Computed values

With harmonic transition-state theory on optB88-vdW//rev-vdW-DF2, we obtain for the reaction Ru(cymene)(chd)* → Ru(cymene)* + chd* on Ru(10-15) precovered with 5.9 O per nm² (1.69 nm² cell, chd: 1,3-cyclohexadiene, cymene: p-cymene) (remark: the same calculation in rev-vdW-DF2 missed its lab check on clean surfaces' barriers; the layer rearranges into a higher form than its reference, and a lower one may exist; an adsorbate's ring lies on the surface, and has nearly left its metal; an adsorbed state may be short-lived; it may split as it lands; the barrier may be far too high, as the path may not begin at the reactant's lowest pose; the search may have missed a lower arrangement of the layer; may be too fast, as any rise to the separated fragments isn't counted) a decadic logarithm of the forward rate coefficient in s⁻¹ at 200 °C of 7.5, a decadic logarithm of the forward rate coefficient in s⁻¹ at 300 °C of 8.6 and a decadic logarithm of the forward rate coefficient in s⁻¹ at 400 °C of 9.3.
Calculations on the reaction Hhfac* → hfac* + H* on Al/Cu-terminated η2-CuAl(001) (axes b < c < a) (Hhfac: hexafluoroacetylacetone (enol), hfac: hexafluoroacetylacetonate) with harmonic transition-state theory on RPBE//rev-vdW-DF2 (remark: the surface itself rearranges) yield a decadic logarithm of the forward rate coefficient in s⁻¹ at 200 °C of 5.6, a decadic logarithm of the forward rate coefficient in s⁻¹ at 300 °C of 6.9, a decadic logarithm of the forward rate coefficient in s⁻¹ at 400 °C of 7.9, a base-10 logarithm of the per-site reverse rate constant in s⁻¹ at 300 °C and unit coverages of 2.7 and a log10 of the reaction probability per gas-surface collision at 300 °C of -0.1.
With harmonic transition-state theory on RPBE//rev-vdW-DF2, we obtain for the reaction AlClI* → AlCl* + I* on Al-terminated NiAl(100) (remark: the saddle is mainly another motion than the bond's breaking) a decadic logarithm of the forward rate coefficient in s⁻¹ at 200 °C of 12.1, a decadic logarithm of the forward rate coefficient in s⁻¹ at 300 °C of 12.1, a decadic logarithm of the forward rate coefficient in s⁻¹ at 400 °C of 12.1 and a base-10 logarithm of the per-site reverse rate constant in s⁻¹ at 300 °C and unit coverages of 5.5.
Calculations on the reaction Ni(Cp)* + H* → Ni* + CpH* on Al-terminated Ni2Al3(10-11) with harmonic transition-state theory on rev-vdW-DF2 (remark: this method missed its lab check on barriers; the saddle is only one stage's, and another may be higher; DFT didn't follow the whole path) yield a log10(kf/s⁻¹) at 200 °C, per site at unit coverages of -13.5, a log10(kf/s⁻¹) at 300 °C, per site at unit coverages of -9.4, a log10(kf/s⁻¹) at 400 °C, per site at unit coverages of -6.4 and a base-10 logarithm of the per-site reverse rate constant in s⁻¹ at 300 °C and unit coverages of 0.0.
With harmonic transition-state theory on r2SCAN+rVV10//rev-vdW-DF2, we obtain for the reaction cyclo[C(CH3)N(CH3)SiN(CH3)]* → SiN(C(CH3)(NCH3))(CH3)* on Co(0001) (remark: the same calculation in rev-vdW-DF2 missed its lab check on barriers) a decadic logarithm of the forward rate coefficient in s⁻¹ at 200 °C of 10.5, a decadic logarithm of the forward rate coefficient in s⁻¹ at 300 °C of 10.9, a decadic logarithm of the forward rate coefficient in s⁻¹ at 400 °C of 11.2 and a log10 kr (s⁻¹) for the reverse reaction at 300 °C of 7.2.
Calculations on the reaction IrCp(CO)2* → Ir(CO)2* + (Cp)* on Ir(100) with harmonic transition-state theory on RPBE//rev-vdW-DF2 (remark: an adsorbate's ring lies on the surface, and has nearly left its metal; it probably has a faster way to split) yield a decadic logarithm of the forward rate coefficient in s⁻¹ at 200 °C of 6.9, a decadic logarithm of the forward rate coefficient in s⁻¹ at 300 °C of 8.0 and a decadic logarithm of the forward rate coefficient in s⁻¹ at 400 °C of 8.8.
With harmonic transition-state theory on RPBE//rev-vdW-DF2, we obtain for ZrHCl3_ads + H_ads → ZrCl3_ads + H2_ads on the Al-terminated D023-ZrAl3(110) surface (remark: a stray imaginary mode, so a lower structure may lie near; no saddle was found on the path) a log10(kf/s⁻¹) at 200 °C, per site at unit coverages of 7.6, a log10(kf/s⁻¹) at 300 °C, per site at unit coverages of 9.4 and a log10(kf/s⁻¹) at 400 °C, per site at unit coverages of 10.7.
With harmonic transition-state theory on optB88-vdW//rev-vdW-DF2, we obtain for the SiH4* → SiH3* + H* step on Ni/Si-terminated NiSi(111) carrying 1.3 preadsorbed N,N'-diisopropylacetamidinate (iPr-amd) ligands per nm² (1.54 nm² cell, iPr-amd: N,N'-diisopropylacetamidinate) (remark: the same calculation in rev-vdW-DF2 missed its lab check on clean surfaces' barriers; an adsorbed state may be short-lived; no saddle was found on the path) a decadic logarithm of the forward rate coefficient in s⁻¹ at 200 °C of 7.6, a decadic logarithm of the forward rate coefficient in s⁻¹ at 300 °C of 8.2 and a decadic logarithm of the forward rate coefficient in s⁻¹ at 400 °C of 8.6.
Calculations on the reaction ScCp3* + H* → ScCp2* + CpH* on Sc/Si-terminated ScSi(010) (axes c < a < b) with harmonic transition-state theory on optB88-vdW//rev-vdW-DF2 (remark: the same calculation in rev-vdW-DF2 missed its lab check on barriers; an adsorbate's ring lies on the surface, and has nearly left its metal; the barrier may be far too high, as the path may not begin at the reactant's lowest pose; only an estimate, as no saddle converged) yield a log10(kf/s⁻¹) at 200 °C, per site at unit coverages of 4.0, a log10(kf/s⁻¹) at 300 °C, per site at unit coverages of 5.7 and a log10(kf/s⁻¹) at 400 °C, per site at unit coverages of 6.9.
With harmonic transition-state theory on RPBE//rev-vdW-DF2, we obtain for the reaction MoH2Cp2* → MoHCp2* + H* on Si-terminated Mo5Si3(110) (remark: the reactant is unbound in this method, so this means little) a decadic logarithm of the forward rate coefficient in s⁻¹ at 200 °C of 13.0, a decadic logarithm of the forward rate coefficient in s⁻¹ at 300 °C of 13.1 and a decadic logarithm of the forward rate coefficient in s⁻¹ at 400 °C of 13.1.
With harmonic transition-state theory on RPBE//rev-vdW-DF2, we obtain for MoF6* → MoF5* + F* on Mo(321) precovered with 5.4 CH3/nm² (supercell area of 1.11 nm²) (remark: it may split as it lands; may be too fast, as any rise to the separated fragments isn't counted; further bonds break past the saddle) a decadic logarithm of the forward rate coefficient in s⁻¹ at 200 °C of 12.5, a decadic logarithm of the forward rate coefficient in s⁻¹ at 300 °C of 12.5 and a decadic logarithm of the forward rate coefficient in s⁻¹ at 400 °C of 12.5.
With harmonic transition-state theory on RPBE//rev-vdW-DF2, we obtain for the reaction CO* → C* + O* on Al-terminated γ-TiAl(110) precovered with 17.5 Al per nm² (supercell area of 1.37 nm²) a decadic logarithm of the forward rate coefficient in s⁻¹ at 200 °C of 11.8, a decadic logarithm of the forward rate coefficient in s⁻¹ at 300 °C of 12.0, a decadic logarithm of the forward rate coefficient in s⁻¹ at 400 °C of 12.2, a base-10 logarithm of the per-site reverse rate constant in s⁻¹ at 300 °C and unit coverages of -2.9 and a log10 of the reaction probability per gas-surface collision at 300 °C of -5.8.
Calculations on SiH4* dissociation into SiH3* and H* on Si-terminated NbSi2(10-12) with 16.9 preadsorbed Nb atoms per nm² (supercell area of 1.53 nm²) with harmonic transition-state theory on optB88-vdW//rev-vdW-DF2 (remark: the same calculation in rev-vdW-DF2 missed its lab check on clean surfaces' barriers; the surface itself rearranges; the layer rearranges into a lower form than its reference; an adsorbed state may be short-lived; it may split as it lands; counts from the reactant's rearranged layer; the layer is metastable) yield a decadic logarithm of the forward rate coefficient in s⁻¹ at 200 °C of 12.9, a decadic logarithm of the forward rate coefficient in s⁻¹ at 300 °C of 12.9 and a decadic logarithm of the forward rate coefficient in s⁻¹ at 400 °C of 12.9.
Calculations on the reaction Cu(dmap)2* → Cu(CH3N(CH3)CH2CH(CH2)O)(dmap)* + H* on Al-terminated θ-CuAl2(001) precovered with 2.7 C2H5 per nm² (1.83 nm² cell, dmap: 1-dimethylamino-2-propoxide) with harmonic transition-state theory on optB88-vdW//rev-vdW-DF2 (remark: the same calculation in rev-vdW-DF2 missed its lab check on clean surfaces' barriers; the surface itself rearranges; an adsorbed state may be short-lived; may be too fast, as any rise to the separated fragments isn't counted) yield a decadic logarithm of the forward rate coefficient in s⁻¹ at 200 °C of -2.0, a decadic logarithm of the forward rate coefficient in s⁻¹ at 300 °C of 0.7 and a decadic logarithm of the forward rate coefficient in s⁻¹ at 400 °C of 2.5.
Calculations on the reaction Rh(CH2CHCH2)(CO)2* → Rh(CH2CHCH2)(CO)* + CO* on Si-terminated MnP-type RhSi(011) (axes b < a < c) precovered with 20.2 Rh per nm² (supercell area of 1.58 nm²) with harmonic transition-state theory on rev-vdW-DF2 (remark: this method missed its lab check on clean surfaces' barriers; an adsorbed state may be short-lived; it may split as it lands; the surface itself rearranges; may be too fast, as any rise to the separated fragments isn't counted) yield a decadic logarithm of the forward rate coefficient in s⁻¹ at 200 °C of 11.9, a decadic logarithm of the forward rate coefficient in s⁻¹ at 300 °C of 12.2 and a decadic logarithm of the forward rate coefficient in s⁻¹ at 400 °C of 12.5.
Calculations on AlH(CH3)2* → AlH(CH3)* + CH3* over RhAl(110) terminated by Al and Rh, Cl precoverage 5.9 nm⁻² (supercell area of 1.01 nm²) with harmonic transition-state theory on r2SCAN+rVV10//rev-vdW-DF2 (remark: the same calculation in rev-vdW-DF2 missed its lab check on clean surfaces' barriers; a bond is so stretched that an adsorbate may be little more than its pieces; the layer rearranges into a higher form than its reference, and a lower one may exist; it may split as it lands; no saddle, and the path may rise further) yield a decadic logarithm of the forward rate coefficient in s⁻¹ at 200 °C of 8.2, a decadic logarithm of the forward rate coefficient in s⁻¹ at 300 °C of 9.0 and a decadic logarithm of the forward rate coefficient in s⁻¹ at 400 °C of 9.5.
Calculations on the reaction Co(acac)2* → Co(acac)* + acac* on Co/Si-terminated CoSi(100) precovered with 3.8 I per nm² (1.56 nm² cell, acac: acetylacetonate) with harmonic transition-state theory on r2SCAN+rVV10//rev-vdW-DF2 (remark: the same calculation in rev-vdW-DF2 missed its lab check on clean surfaces' barriers; the energy of spin polarization is rev-vdW-DF2's; a pose with a barely broken bond is lower; an adsorbed state may be short-lived; the surface itself rearranges; the search may have missed a lower arrangement of the layer; a lower path may have been missed; only an estimate, as no saddle converged; the slab's lower magnetic state isn't used; may be too fast, as any rise to the separated fragments isn't counted; may be off by tenths of an eV, from the treatment of spin; may be bound too weakly, as this method favours another spin) yield a decadic logarithm of the forward rate coefficient in s⁻¹ at 200 °C of 5.4, a decadic logarithm of the forward rate coefficient in s⁻¹ at 300 °C of 6.7 and a decadic logarithm of the forward rate coefficient in s⁻¹ at 400 °C of 7.6.
Calculations on the OC(O)CC(O)O* fragmentation step giving CC(O)O* + CO2* on an Pt(111) slab with harmonic transition-state theory on RPBE//rev-vdW-DF2 yield a decadic logarithm of the forward rate coefficient in s⁻¹ at 200 °C of 6.4, a decadic logarithm of the forward rate coefficient in s⁻¹ at 300 °C of 7.7, a decadic logarithm of the forward rate coefficient in s⁻¹ at 400 °C of 8.6 and a base-10 logarithm of the per-site reverse rate constant in s⁻¹ at 300 °C and unit coverages of -7.1.
With harmonic transition-state theory on RPBE//rev-vdW-DF2, we obtain for Co(Me-amd)(a) → Co(a) + Me-amd(a) on Co,Si-terminated CoSi2(110) (Me-amd: N,N'-dimethylacetamidinate) a decadic logarithm of the forward rate coefficient in s⁻¹ at 200 °C of 6.6, a decadic logarithm of the forward rate coefficient in s⁻¹ at 300 °C of 7.7, a decadic logarithm of the forward rate coefficient in s⁻¹ at 400 °C of 8.4 and a base-10 logarithm of the per-site reverse rate constant in s⁻¹ at 300 °C and unit coverages of 2.9.
Calculations on the reaction MoH2Cp2* → MoH2(Cp)* + (Cp)* on Si-terminated tetragonal MoSi2(112) precovered with 4.8 CH3 per nm² (supercell area of 1.65 nm²) with harmonic transition-state theory on RPBE//rev-vdW-DF2 (remark: the surface itself rearranges; the layer rearranges into a higher form than its reference, and a lower one may exist; DFT didn't follow the whole path; may be too fast, as any rise to the separated fragments isn't counted; the reactant is unbound in this method, so this means little) yield a decadic logarithm of the forward rate coefficient in s⁻¹ at 200 °C of -33.6, a decadic logarithm of the forward rate coefficient in s⁻¹ at 300 °C of -25.5 and a decadic logarithm of the forward rate coefficient in s⁻¹ at 400 °C of -19.8.
With harmonic transition-state theory on optB88-vdW//rev-vdW-DF2, we obtain for the CHCCHCO* fragmentation step giving CHCCH* + CO* on an Rh(100) slab (remark: the same calculation in rev-vdW-DF2 missed its lab check on barriers) a decadic logarithm of the forward rate coefficient in s⁻¹ at 200 °C of 6.2, a decadic logarithm of the forward rate coefficient in s⁻¹ at 300 °C of 7.4, a decadic logarithm of the forward rate coefficient in s⁻¹ at 400 °C of 8.3, a base-10 logarithm of the per-site reverse rate constant in s⁻¹ at 300 °C and unit coverages of 0.9 and a log10 of the reaction probability per gas-surface collision at 300 °C of 0.0.
Calculations on the reaction Hf(CH3)2Cp2* → Hf(CH2)(CH3)Cp2* + H* on Si-terminated HfSi(210) (axes b < c < a) with harmonic transition-state theory on optB88-vdW//rev-vdW-DF2 (remark: the same calculation in rev-vdW-DF2 missed its lab check on barriers) yield a decadic logarithm of the forward rate coefficient in s⁻¹ at 200 °C of 3.6, a decadic logarithm of the forward rate coefficient in s⁻¹ at 300 °C of 5.2, a decadic logarithm of the forward rate coefficient in s⁻¹ at 400 °C of 6.3, a base-10 logarithm of the per-site reverse rate constant in s⁻¹ at 300 °C and unit coverages of 3.5 and a log10 of the reaction probability per gas-surface collision at 300 °C of -1.4.
With harmonic transition-state theory on r2SCAN+rVV10//rev-vdW-DF2, we obtain for the reaction Ni(CH2CHCH2)2* → Ni(CH2CHCH2)(CH2CHCH)* + H* on Si-terminated NiSi2(111) precovered with 5.2 CH3 per nm² (1.15 nm² cell) (remark: the same calculation in rev-vdW-DF2 missed its lab check on clean surfaces' barriers; may be too fast, as any rise to the separated fragments isn't counted) a decadic logarithm of the forward rate coefficient in s⁻¹ at 200 °C of 0.8, a decadic logarithm of the forward rate coefficient in s⁻¹ at 300 °C of 2.9, a decadic logarithm of the forward rate coefficient in s⁻¹ at 400 °C of 4.3 and a log10 of the probability of reaction per impinging gas molecule at 300 °C, provided the layer does not block it of -0.4.
With harmonic transition-state theory on rev-vdW-DF2, we obtain for the reaction SiH3CH3* → CH3* + SiH3* on Si-terminated TaSi2(10-12) precovered with 7.9 CH3 per nm² (supercell area of 1.53 nm²) (remark: this method missed its lab check on clean surfaces' barriers; the surface itself rearranges; the layer rearranges into a lower form than its reference; an adsorbed state may be short-lived; the layer has a lower arrangement that the search missed; the barrier may be too high, as the path starts above the reactants' lowest state; counts from the reactant's rearranged layer; the top may be too high, as its layer is in a higher form than the reactant's; further bonds break past the saddle) a decadic logarithm of the forward rate coefficient in s⁻¹ at 200 °C of -10.2, a decadic logarithm of the forward rate coefficient in s⁻¹ at 300 °C of -6.2 and a decadic logarithm of the forward rate coefficient in s⁻¹ at 400 °C of -3.4.